uncovered (111) face of copper, surface Cu atom (bonded to 9 Cu, and to C of the adsorbate; 0.1 Å above the adsorbate-free surface's top heavy atom; one of 5 alike) beside the adsorbed product of the step ZnEt* → Zn* + Et* (earlier: ZnEt2 dissociates at its bond to Et), at a coverage of 1.14/nm²
functional: r2SCAN+rVV10
remark: the product may have lower forms
smallest bonded Cu–Cu distance: 2.44 Å
d_max(Cu–Cu): 2.57 Å
r(Cu_surf–C_ads): 2.22 Å